Calculated properties

Formula; Symmetry; Case; Functional; Result
IrRhNi₂Al₄ intermetallic; R3̄m; (112̄0) facet, t_film = 8.3 Å; PBEsol; surface energy γ 1.71 J/m2
WB2; R-3m; -; LAK; mean density of states in a window of roughly ±0.4 eV centred on E_F 0.273 states/eV per atom
CN₂Nb₂Ti; I4/mmm; -; PBEsol; "c33 519.8 GPa; c44 125.4 GPa; Poisson's ratio (Hill) 0.264; polycrystalline longitudinal sound velocity 8.412 km/s; isotropic aggregate V_S 4.763 km/s; elastic-constant Debye temperature T_D 722.9 K"
DyOF; R-3m; (0001) surface, 6.3 Å film; r2SCAN; largest atomic spin magnetic moment 4.835 Bohr magnetons
strontium yttrium lutetium fluoride SrYLuF₈; C2; -; r2SCAN; "strong-absorption edge at α = 10 × 10⁴ cm⁻¹ 8.676 eV; reflectance R at λ = 589 nm 4.855 %; optical constant n at 589 nm 1.565; extinction coefficient κ (λ = 589 nm) 0.000; optical constant n at 193 nm 1.694; extinction coefficient κ (λ = 193 nm) 0.000"
RbKMgH4; I4mm; (100) surface, 6.1 Å film; r2SCAN+rVV10; calculated E_g 2.92 eV
calcium aluminum niobium oxide Ca₂AlNbO₆; P2₁/c; (010) facet, t_film = 5.4 Å; r2SCAN; ionisation energy 5.24 eV
CsLi2Sb; Pmmn; -; HSE06; atomic volume 31.8 Å3/atom